Ru2OsP12 [P1] by r2SCAN+rVV10 (remark: doubtful: it includes the strain energy of another functional's geometry) -> formation enthalpy -0.52 eV/atom
tetragonal TaNi7As2 [No. 139] by SOGGA (remark: doubtful: it includes the strain energy of another functional's geometry) -> formation enthalpy -0.27 eV/atom
orthorhombic Ni5Al3 [No. 65] by r2SCAN (remark: doubtful: it includes the strain energy of another functional's geometry) -> formation enthalpy -0.57 eV/atom
hexagonal Ta4Nb3 [No. 191] by PET-MAD-S 1.6 (machine-learned potential) -> formation enthalpy 0.12 eV/atom
orthorhombic Sc3PdO [No. 63] by r2SCAN -> formation enthalpy -1.69 eV/atom
Hf3Rh2PdAl3 [P-62m] by r2SCAN+SOC (remark: doubtful: it includes the strain energy of another functional's geometry) -> formation enthalpy -0.87 eV/atom
cubic MgScRhZn [No. 216] by PBEsol -> formation enthalpy -0.49 eV/atom
tetragonal HfV2Ga4 [No. 139] by r2SCAN -> formation enthalpy -0.42 eV/atom